Simulation summary

Calculations on the 12 O atoms (those within 4 Å of the defect) at an O vacancy holding one H (charge +1; as H on metal; the missing O was bonded to 3 In and 1 Zn; nearest metals In at 2.1 Å, In at 2.1 Å, In at 2.5 Å, Zn at 2.7 Å and Ga at 3.1 Å) in InGaZnO4 quenched into the amorphous state at 3 K ps⁻¹ with r²SCAN (remark: not checked against measurements; a learned potential made the glass; without the cell's charged background, about 0.2 eV higher per unit of positive charge) yield a site-averaged initial-state O 1s CLBE shift relative to the same sites without the defect of 0.18 eV.